Simulation summary

Task: estimate the DFT-HSE06 result for nickel germanide (#198) (in the NiSi lattice).
Answer: calculated band gap 0.0 eV

Q: What does SOGGA give for Zn$_5$Mg$_2$Te$_7$ (#160)?
A: The mean electron effective mass is 0.11 electron masses.

Q: What does evGW0@r2SCAN give for RbCsPtC2 (P3m1)?
A: The calculated band gap is 1.9 eV.

Q: What does DFT-HSE06 give for Ga$_3$InP$_3$Sb (#156) (at 3 GPa)?
A: The calculated band gap is 0.4 eV.

Q: What does DFT-r2SCAN give for CdHgZn3Se5 (Imm2)?
A: The formation energy is -0.7 eV per atom.

Q: What does DD-r2SCANH give for GeBiTe$_2$Se (#5) (ε$_{biax}$ = -0.5% in the (001) plane)?
A: The calculated band gap is 0.9 eV.

Q: What does HISS give for HfSH$_2$ (#160) (in the HfSeH$_2$ lattice)?
A: The calculated smallest direct gap is 1.765 eV.

Q: What does DFT-r2SCAN give for AlTiC$_2$ (#123) (in the HfAlC$_2$ lattice)?
A: The resistivity times mean free path, ρλ (in the basal plane) is 9.446 10⁻¹⁶ Ω m² and the resistivity times mean free path, ρλ (along c) is 7.182 10⁻¹⁶ Ω m².

Q: What does MACE-MPA-0 (machine-learned potential) give for hexagonal zinc telluride (#186) (ε$_{biax}$ = +2% in the (11$\bar{2}$0) plane)?
A: The energy relative to the unstrained cell is 6.136 meV/atom and the mean in-plane stress, positive in tension is 1.626 GPa.

Q: What does DFT-PBEsol give for Be2Ti (P6/mmm)?
A: The volume is 11 Å³ per atom.

Task: estimate the DFT-r2SCAN result for CdCu$_2$GeSSe$_3$ (#8) (at 2 GPa).
Answer: volume 22 Å³ per atom

Task: estimate the DFT (LDA) result for Nb4SiGeC2 (P-6m2).
Answer: density of states within about 0.2 eV of the Fermi level 0.371 states/eV per atom